Computed values

Task: estimate the PBEsol result for Cu on Mo's site in Mo [Im-3m] (remark: this method missed its lab check).
Answer: Ω_rel -3.0 Å3, rate of change of formation energy with (110) in-plane biaxial tensile strain 58 meV/% and ∂E_form/∂ε for [100] uniaxial loading with free lateral relaxation, tensile strain positive 26 meV/%

Task: estimate the a collision-limit estimate on ωB97M(2)//PBE0-D3(BJ) result for the gas-phase reaction Ru(C6H6)(dmbd) → Ru(C6H6) + dmbd (dmbd: 2,3-dimethylbutadiene) (remark: not checked against measurements; far from the other functionals).
Answer: log10 of an upper bound on the high-pressure rate constant in s⁻¹ at 200 °C -24.2, log10 of an upper bound on the high-pressure rate constant in s⁻¹ at 300 °C -16.5 and log10 of an upper bound on the high-pressure rate constant in s⁻¹ at 400 °C -11.1

Q: What does r2SCAN+rVV10 give for polar orthorhombic (Pca21) Hf0.5Zr0.5O2 with Y on 6.25% of the cation sites and compensating vacancies on 1.56% of the O sites ((001) film at +1% biaxial strain, one quasi-random Hf15Zr15Y2O63 cell)?
A: The calculated density is 7.908 g/cm³ and the effective polar phonon wavenumber is 293 cm^-1.

Task: estimate the rev-vdW-DF2 result for the reaction HI* + O* → OH* + I* on Si-terminated tetragonal MoSi2(112) (remark: the surface itself rearranges).
Answer: d(I–H) at the transition state for the bond being cleaved 1.74 Å, r(H···O) of the newly forming bond in the transition structure 1.53 Å, ν‡ (magnitude of the imaginary frequency, fixed slab) 56 cm^-1, net atomic Bader charges summed over the adsorbate in the transition state -1.58 e and E_ZPE(TS) − E_ZPE(IS) -0.02 eV

Task: estimate the ωB97M-V//ωB97X-D3(BJ) result for the gas-phase dissociative ionization e⁻ + SnCl2(NMe2) → SnCl2⁺ + NMe2 + 2 e⁻ (remark: not checked against measurements).
Answer: thermodynamic threshold (T = 0 K) 10.97 eV

Task: estimate the r2SCAN+rVV10 result for the etch step SF6(g) → F (on 1 Al) + SF5 (on 2 Ru), where the SF5 is held only through its F, with no bond from its S to the surface (SF6 breaking its S-F bond) on clean RuAl(110) (1.00 nm² surface cell) (remark: r2SCAN+rVV10's magnetism here may be an artefact).
Answer: F-S separation at the saddle point (bond broken in the reaction) 1.63 Å and lower bound on the imaginary-mode wavenumber of the transition state 458 cm^-1

Task: estimate the one-shot HSE06 on r2SCAN+rVV10 orbitals and geometries result for an unsupported (211) nanosheet comprising 5 cationic layers of antipolar Pbca-Hf0.5Zr0.5O2 (Miller indices referred to a 10.0 × 5.2 × 5.1 Å cell, alternating Hf and Zr planes, clean surface) (remark: not checked against measurements; the k-mesh can miss a band edge).
Answer: EA (bulk band edge, higher-vacuum-level surface) 2.57 eV and bulk-based EA of the surface with the lower E_vac 2.52 eV

Q: What does LAK with a full core hole on r2SCAN geometries give for an O atom (neighbours Ga at 1.91 Å (which has 5 O), Zn at 2.01 Å (4 O), In at 2.17 Å (5 O), In at 2.21 Å (5 O); 2.6 Å from the defect) at an O vacancy (charge +2; the missing O was bonded to 2 In, 1 Ga and 1 Zn; nearest metals In at 2.3 Å, Zn at 2.4 Å, In at 2.5 Å, Ga at 2.8 Å and Zn at 3.3 Å) in InGaZnO4 (amorphous) (spectral broadening 1 eV, measured ZnO peak used as the energy calibration standard) (remark: not checked against measurements; a learned potential made the glass)?
A: The oxygen K-edge photoabsorption cross section at peak 1 of 2 is 1.30 Mb and the peak absorption cross section at the oxygen K edge (2nd peak out of 2) is 0.73 Mb.

Task: estimate the r2SCAN on r2SCAN+rVV10 geometries result for a Si atom (bonded to 3 H and N) of intact adsorbed SiH3(NiPr2) on bare Ru(0001) (coverage 0.99 per nm²) (remark: at best metastable, as a reacted form is lower).
Answer: ground-state partial charge on Si from Bader analysis 2.71 e

Task: estimate the r2SCAN with semicore states result for an O atom (bonded to 2 In and 2 Zn at 1.91 to 2.29 Å) in non-crystalline In–Ga–Zn oxide with [In]:[Ga]:[Zn] = 3:1:2 (quenched, defect-free, sample ID 4) (remark: such values missed their lab check; a learned potential made the glass; the sign means little, as η is near 1).
Answer: ¹⁷O NMR quadrupolar coupling parameter C_Q 1.82 MHz

Q: What does transition-state theory on optB88-vdW//r2SCAN+rVV10 give for the reaction Ru(chd)(CO)3 → C9H7O3Ru* + H* (by C-H scission, on the surface's metal atoms; Ru(chd)(CO)3 = tricarbonyl(1,3-cyclohexadiene)ruthenium) on clean TiN(100) (1.16 nm² supercell, gas pressure 10 Pa) (remark: r2SCAN+rVV10 missed its lab check on sticking probabilities; a higher saddle may lie on the way; assumes that the H is carried off)?
A: The log10 of net reaction events per site per second at 150 °C, disregarding competing reactions is 1.3, the log10 of net reaction events per site per second at 250 °C, disregarding competing reactions is 0.7, the log10 of net reaction events per site per second at 350 °C, disregarding competing reactions is 0.3 and the log10 of net reaction events per site per second at 450 °C, disregarding competing reactions is 0.1.

Task: estimate the r2SCAN+rVV10 result for a wurtzite-phase Al0.75Sc0.25N (0001) layer between two grounded Ti-terminated TiB2 (0001) contacts (8 cation layers, cation-ordered alloy with the minority species in zigzag chains, AlB2-structured TiB2 strained into lattice match with the film, sharp-interface monodomain model) (remark: not checked against measurements).
Answer: avg. out-of-plane polar cation–anion offset (bulk) 0.55 Å

Q: What does harmonic transition-state theory on RPBE//rev-vdW-DF2 give for the reaction Ir(C2H4)2(acac)* → Ir(C2H4)(acac)* + C2H4* on Ir(111) (acac: acetylacetonate) (remark: it probably has a faster way to split; DFT didn't follow the whole path)?
A: The log₁₀(k_−1/s⁻¹), reverse step, per site with θ = 1 for each reacting adsorbate, T = 300 °C is -0.3 and the log10 of the reaction probability per gas-surface collision at 300 °C is -14.9.

Q: What does r2SCAN + T-matrix and Boltzmann transport give for the Au_Si defect in c-Si (q = -1, no scattering by free electrons or holes) (remark: this method missed its lab check on dopants that give free carriers; rough, as its electronic state depends on the k-points; sensitive to a small gap between the defect's levels)?
A: The κph (T = 300 K, n_def = 1 × 10¹⁷ cm⁻³) is 161 W/m·K, the lattice component of the thermal conductivity at 300 K with 1 × 10¹⁸ defects per cm³ is 146 W/m·K, the lattice thermal conductivity at 300 K for a defect concentration of 1 × 10¹⁹ cm⁻³ is 104 W/m·K and the phonon thermal conductivity at 300 K and a defect density of 1 × 10²⁰ cm⁻³ is 43.3 W/m·K.

Q: What does HSE06-D3(BJ)//r2SCAN+rVV10 give for the reaction O-H* + Hf(MeCp)2Me(OMe) → O-Hf(MeCp)Me(OMe)* + MeCpH (first ligand exchange) on silanol-terminated SiO2(101) in the α-cristobalite structure, αOH = 4.9 OH/nm² (single silanols only) (1.63 nm² surface cell) (remark: r2SCAN+rVV10 missed its lab check on barriers)?
A: The activation barrier relative to the adsorbed state is 1.25 eV, the transition-state energy relative to the separated reactants is -0.04 eV, the activation energy of the reverse reaction starting from the adsorbed products is 0.84 eV and the energetic span δE, max(Ej − Ei) with state j after state i, desorption included is 1.25 eV.

Q: What does optB88-vdW//r2SCAN+rVV10 give for the reaction Hf(NMe2)4 → Hf(NMe2)3* + NMe2* (Hf(NMe2)4 = tetrakis(dimethylamido)hafnium) at a full inhibitor layer of acetic acid (bound by AcOH → C2H3O2* + ½ H2; 7.4 per nm²) on bare W(110) (1.48 nm² cell) (remark: not checked against measurements; from a constrained structure, not a true saddle; the inhibitors move aside, over an unknown barrier)?
A: The transition-state energy relative to the separated reactants is 5.86 eV, the activation energy from the adsorbed state is 6.63 eV and the increase in TS energy caused by the inhibitor, relative to the uninhibited surface, each at its best site is 8.82 eV.

Q: What does PBEsol ΔSCF on r2SCAN+rVV10 geometries give for a surface Ni atom (bonded to 6 Al and 4 Ni, and to I of the adsorbate; level with the adsorbate-free surface's top heavy atom) beside intact adsorbed SiI4 on clean NiAl(110) (adsorbed at a surface density of 1.08 × 10¹⁴ per cm²) (remark: its lab check passed, but had no case like this; at best metastable, as a reacted form is lower)?
A: The Ni 2p3/2 binding energy (referenced to the Fermi level, calibrated to one measured line) is 852.61 eV and the nickel 2p3/2 core-electron binding energy shift (ΔCEBE) from the same level in the substrate is -0.26 eV.

Q: What does CCSD(T)//PBE0-D3(BJ) give for the gas-phase reaction Ti(vinyl)Cl3 → TiHCl3 + C2H2 (remark: not checked against measurements)?
A: The 298 K reaction enthalpy is 188.1 kJ/mol.

Task: estimate the DD-RSH-CAM result for the Si_i defect in alpha-GeSe (remark: this charge state isn't settled).
Answer: dNN(Si–Se) at q = +4 2.28 Å, dNN(Si–Se) at q = +2 2.28 Å and dNN(Si–Se) at q = 0 2.27 Å

Task: estimate the r2SCAN result for hexagonal GaN [P63mc] (wurtzite phase, under pure shear stress on the (10-10) plane in the [0001] direction) (remark: this method missed its lab check; in r2SCAN an instability sets in before the peak).
Answer: τ_ideal/G 0.293

Q: What does RPBE give for the L12 Al3Sc(111) / C11b WSi2(110) junction (sequence from the lowest layer up, 4:7 near-coincidence of surface cells, strains within 2%, 10° rotation between one crystal's close-packed rows and the next's) (remark: the same calculation in r2SCAN missed its lab check; an idealized interface)?
A: The work of adhesion of WSi2 on Al3Sc is 2.16 J m-2.

Task: estimate the harmonic transition-state theory on RPBE//rev-vdW-DF2 result for cleavage of Ti(CH3)F3* into TiF3* and CH3* on γ-TiAl(110) terminated by Al.
Answer: log10(k1/s⁻¹), forward step, T = 200 °C 3.7, log10(k1/s⁻¹), forward step, T = 300 °C 5.5 and log10(k1/s⁻¹), forward step, T = 400 °C 6.7

Task: estimate the r2SCAN-D4//ωB97X-D3(BJ) result for the gas-phase ion-pair formation e⁻ + SOI2 → SI2⁺ + O⁻ + e⁻ (remark: not checked against measurements).
Answer: thermodynamic threshold (T = 0 K) 11.16 eV

Q: What does r2SCAN with semicore states give for an O atom (bonded to 3 Ga at 1.83 to 1.90 Å) in amorphous GaZnO_x (Ga/Zn = 5/1) (quenched, defect-free, sample ID 1) (remark: such values missed their lab check; a learned potential made the glass)?
A: The ¹⁷O NMR quadrupolar coupling parameter C_Q is 6.68 MHz.

Q: What does r2SCAN+rVV10 give for the reaction Ti-O + H2O → Ti-OH + H-O of one molecule with one Ti-O bond in amorphous phase of TiO2 (one representative site, d(Ti–O) = 1.77 Å, ∠Ti–O–Ti = 155°, attacked Ti bound to 6 O, leaving O to 2 Ti) (remark: barely checked against measurements; a learned potential made the glass; other bonds change too; probably about 0.2 eV too low, to judge by coupled cluster on molecules; the search is unsure in glasses with a metal; the attacked bond doesn't fully break)?
A: The energy of the transition state with respect to the separated reactants (free molecule and glass) is 0.98 eV.

Q: What does optB86b-vdW give for 1L-WS2 on polar 1L-CuInP2Se6 (2×2/1×1 interface, polar sheet strained to commensurability, its P toward WS2, Cu-side contact) (remark: not checked against measurements)?
A: The valence band maximum with respect to the top-surface vacuum level is -5.469 eV and the E_CBM − E_vac (top side) is -4.393 eV.

Q: What does r2SCAN+rVV10 give for an isolated slab with 8 metal-atom layers built from bulk P21/c ZrO2 in the (010) orientation (clean surface) (remark: not checked against measurements)?
A: The mean interplanar spacing of cation planes 1 and 2 over both film surfaces, indexed from each surface inwards is 2.411 Å, the mean interplanar spacing of cation planes 2 and 3 over both film surfaces, indexed from each surface inwards is 2.660 Å, the mean interplanar spacing of cation planes 3 and 4 over both film surfaces, indexed from each surface inwards is 2.605 Å and the mean interplanar spacing of cation planes 4 and 5 over both film surfaces, indexed from each surface inwards is 2.628 Å.

Q: What does LDA give for a bilayer of α-In2Se3-type In2S3 (fourfold side down) on α-In2Se3-type In2S3 (fourfold side up) sliding from AcBbA BaAcB to AcBbA CbBaC stacking (stacking written from the bottom layer up, anion sites capitalized) (remark: not checked against measurements; a layer's own planes slip at some shifts, so it may keep its form only by symmetry; the LDA lacks long-range dispersion)?
A: The interlayer binding energy (in AcBbA CbBaC stacking) is 9.36 meV/Å².

Task: estimate the r2SCAN result for wurtzite GaN doped with Zr (12.5% of cation sites), charge-compensated by cation vacancies (4.17% of cation sites) (stress-free, single Ga40Zr6N48 special quasirandom structure, collective polarization reversal through the hexagonal-BN-like intermediate) (remark: not checked against measurements).
Answer: switching barrier Eb 319.5 meV per formula unit, energy difference between the reversed and initial states at fixed dopant positions 2.0 meV per formula unit and spontaneous polarization Ps (half the switched charge along c) 120.3 μC/cm²

Task: estimate the PBEsol on r2SCAN+rVV10 geometries result for a tetragonal P4mm KNbO3(001) ferroelectric capacitor with Al(001) electrodes under short-circuit boundary conditions (16 cation planes thick, ending in NbO2 below and KO above, fcc Al strained to fit the film, abrupt single-domain model, polarized away from the top interface) (remark: the same calculation in HSE06 missed its lab check; an electrode reconstructed; sensitive to the k-mesh; carriers spilled into the film in r2SCAN+rVV10, so barriers and fields reflect a pinned band edge, not the interface).
Answer: conduction-band offset from the electrode Fermi level (P away from the interface) -0.11 eV, electron Schottky barrier height with polarization pointing toward the interface -0.45 eV, φBp at the interface where P points from the electrode into the film 1.66 eV and Φp (P pointing toward the interface) 2.00 eV

Task: estimate the r2SCAN result for GaN (P63mc) with Ge on 6.25% of the Ga sites (2.7×10²¹ cm⁻³) (periodic array of neutral dopants, at the undoped r2SCAN lattice, no spin-orbit coupling) (remark: the same calculation in HSE06 missed its lab check).
Answer: rigid-band blue shift of the absorption edge of the undoped host at the same electron density 2.209 eV, optical mass m_opt of the unperturbed host bands filled to the same electron concentration 0.638 m_0 and bare plasma frequency ωp of the pristine host under rigid-band n-type doping to the same carrier density 2.44 eV

Q: What does r2SCAN give for polar orthorhombic HfO2 (space group 29) with cation-site Be at 9.38% and compensating O vacancies on 4.69% of the O sublattice (zero pressure, one Hf29Be3O61 SQS) (remark: not checked against measurements; the polar phase is strongly distorted; a more distorted form of the stress-free polar phase is lower)?
A: The tr(ε∞)/3 is 4.49.